DFT results

Compound; Symmetry; Case; Functional; Density of states at the Fermi level [states/(eV atom)]
CuAl2 (copper dialuminide); I4/mcm; random distribution of Ti on the Al sublattice, defect-to-lattice-site ratio 6.2:100, corresponding to 9% of the aluminum positions; DFT (PBEsol); 0.41